CrO₂ in Pnma
functional: r2SCAN+U
mean Bader basin volume (Cr): 6.9 Å³
mean Bader basin volume (O): 12.2 Å³

Zr2ZnIn in P4/mmm
functional: r²SCAN
mean Bader basin volume (Zr): 17.6 Å³
mean Bader basin volume (Zn): 20.0 Å³
mean Bader basin volume (In): 25.3 Å³

Zr₃Ru₂RhGa₃ in P-62m
functional: r²SCAN
mean Bader basin volume (Zr): 13.8 Å³
mean Bader basin volume (Ru): 21.7 Å³
mean Bader basin volume (Rh): 19.8 Å³
mean Bader basin volume (Ga): 15.7 Å³

Zn₃Al₂ in R-3m
functional: r²SCAN
mean Bader basin volume (Zn): 16.3 Å³
mean Bader basin volume (Al): 13.2 Å³

SrNb₂O₆ in Pbam
functional: r²SCAN
mean Bader basin volume (Sr): 17.3 Å³
mean Bader basin volume (Nb): 9.2 Å³
mean Bader basin volume (O): 14.1 Å³

CsInThCl₆ in P-31c
functional: r2SCAN+rVV10
mean Bader basin volume (Cs): 39.0 Å³
mean Bader basin volume (In): 32.4 Å³
mean Bader basin volume (Th): 20.2 Å³
mean Bader basin volume (Cl): 36.9 Å³

Ge₂SbO₆ in C2/c
functional: r²SCAN
mean Bader basin volume (Ge): 7.8 Å³
mean Bader basin volume (Sb): 12.5 Å³
mean Bader basin volume (O): 15.9 Å³

Sc₅Ga₂Si in I4/mcm
functional: r²SCAN
mean Bader basin volume (Sc): 13.6 Å³
mean Bader basin volume (Ga): 28.4 Å³
mean Bader basin volume (Si): 35.5 Å³